Simulation summary

| Crystal | Space group | System | Functional | Remark | Result |
|---|---|---|---|---|---|
| intermetallic Ir₃Rh | P4/mmm | - | HISS | - | calculated band gap 0.00 eV |
| silver actinium lead selenide (AgAcPb₂Se₄) | I4/mmm | - | r²SCAN | - | lowest zone-centre optic mode frequency (negative when imaginary) -38.11 1/cm |
| CS2 | R-3c | at 8 GPa | LDA | - | lowest zone-centre optic mode frequency (negative when imaginary) 36.50 1/cm |
| Sn₂Si₇C | R3m | +1.5% biaxial strain parallel to (0001) | GFN1-xTB (tight binding) | - | E_strain 4.614 meV per atom; average of the two in-plane principal stresses (tension taken as positive) 2.355 GPa |
| titanium gallium tantalum carbide (TiGaTa₂C₄) | P2/m | - | HSE | - | electronic DOS in a window of about ±0.2 eV centered on the Fermi energy 0.164 states/eV per atom |
| Sc2As | P4/nmm | - | r²SCAN+rVV10 | - | E_form -1.13 eV atom⁻¹ |
| lithium scandium tin oxide (LiScSn₂O₆) | R3 | - | HSE | without LO-TO splitting | highest phonon wavenumber at q = 0 (without LO–TO splitting) 717 1/cm |
| InAl₄AsPSb₃ | Cm | - | LDA | - | volume 26.1 Å^3/atom |
| lithium rhodium fluoride (LiRhF₄) | Cmmm | ε_[010] = +2.4%, uniaxial | HSE | doubtful: two programs disagree under PBEsol | largest F–ligand distance in the first coordination shell 2.320 angstrom |
| YRu₂GeSi | I4mm | +1% biaxial strain parallel to (001) | GGA-PBEsol | - | volume 16.9 Å^3/atom |
| calcium magnesium telluride (CaMg₂Te₃) | C2/m | - | HSE | - | calculated band gap 1.78 eV |
| cadmium mercury zinc telluride (CdHg₂Zn₂Te₅) | R3m | - | GGA-PBEsol | - | E_form -0.27 eV atom⁻¹ |
| zirconium rhodium indium germanide (Zr₃RhIn₃Ge₂) | P-62m | - | GGA-PBEsol | - | electronic DOS in a window of about ±0.2 eV centered on the Fermi energy 0.851 states/eV per atom |
| Sn₃S₂Se₄ | P3m1 | ε_[0001] = -1%, uniaxial | r²SCAN+D3(BJ) | without LO-TO splitting | highest phonon wavenumber at q = 0 (without LO–TO splitting) 324 1/cm |
| intermetallic Ba₂Mg₂Al₅Ga | C222 | - | MACE-MPA-0 (machine-learned potential) | - | E_form -0.20 eV atom⁻¹ |
| D022 NbAl₃ | - | -2.4% biaxial strain parallel to (110) | MACE-MPA-0 (machine-learned potential) | without LO-TO splitting | highest phonon wavenumber at q = 0 (without LO–TO splitting) 419 1/cm |